Calculated properties

monoclinic sodium hydroxide, substitutional F on the O site (F_O), +0.75% equibiaxial strain parallel to (010), F doping level 12.5% | HSE06@PBE (remark: doubtful) | theoretical maximum bandgap in the neighbourhood of the Fermi energy 2.669 eV
scheelite-type silver perrhenate, neutral vacancy on the Ag sublattice (V_Ag), 48-atom host supercell | BLYP | theoretical maximum bandgap in the neighbourhood of the Fermi energy 2.282 eV | theoretical HOMO-LUMO gap 0.000 eV
SnSi2Ge3 (I-4m2) | HSE06 | theoretical maximum bandgap in the neighbourhood of the Fermi energy 0.770 eV | theoretical HOMO-LUMO gap 0.770 eV
YScInN3 (I4mm), neutral N vacancy (next to 1 In, 4 Sc and 1 Y), 30-atom cell | r2SCAN | theoretical maximum bandgap in the neighbourhood of the Fermi energy 0.908 eV | theoretical HOMO-LUMO gap 0.000 eV
Zn2SeTe (P-4m2), neutral Se-on-Te antisite (Se_Te), 32-atom host supercell | PBE0@PBE | theoretical maximum bandgap in the neighbourhood of the Fermi energy 2.569 eV | theoretical HOMO-LUMO gap 2.569 eV [experiment: undoped ZnSe0.5Te0.5 (alloy, F-43m): band gap = 2.3 eV]
Ge6Si (C2/m) | HSEsol | theoretical maximum bandgap in the neighbourhood of the Fermi energy 0.643 eV | theoretical HOMO-LUMO gap 0.643 eV
Ga3Al2P2As3 (Imm2) | HSE06 | theoretical maximum bandgap in the neighbourhood of the Fermi energy 2.143 eV | theoretical HOMO-LUMO gap 2.143 eV
Mg4S3Te (Pm), substitutional Bi on the Te site (Bi_Te) (site 2 of 2), 1/4 substitution | PBEsol (remark: doubtful) | theoretical maximum bandgap in the neighbourhood of the Fermi energy 0.702 eV
Al2InP2As (P3m1), substitutional Te on the As site (Te_As), 1/9 substitution | r2SCAN+D3(BJ)-ATM | theoretical maximum bandgap in the neighbourhood of the Fermi energy 1.685 eV | theoretical HOMO-LUMO gap 0.000 eV
Bi3SbS2Te4 (Cm) | PBE0@PBE | theoretical maximum bandgap in the neighbourhood of the Fermi energy 1.510 eV | theoretical HOMO-LUMO gap 1.510 eV
ZnSnO3 (zinc metastannate) (R32), substitutional N on the O site (N_O) (site 2 of 2), 1/24 substitution | PBEsol | theoretical maximum bandgap in the neighbourhood of the Fermi energy 0.409 eV | theoretical HOMO-LUMO gap 0.409 eV [experiment: ZnSnO3 (phase not stated): band gap = 3.5 eV (1e+20 carriers per cm³)]
Li3Bi (lithium bismuthide) (P6_3/mmc) | PBEsol | theoretical maximum bandgap in the neighbourhood of the Fermi energy 0.360 eV | theoretical HOMO-LUMO gap 0.360 eV [experiment: Li3Bi (Fm-3m): band gap = 0.7 eV (thermal gap)]